Q: What does rev-vdW-DF2 give for an ordered monolayer of the amine C4H11N (R-NH2 → RNH2*, R = butyl) on bare Co(0001) (5.44 molecules per nm², 2 per cell) (remark: not checked against measurements; uncertain by about 0.2 μB)?
A: The ΔM_spin of the FM slab upon adsorption is -0.2 μB per molecule.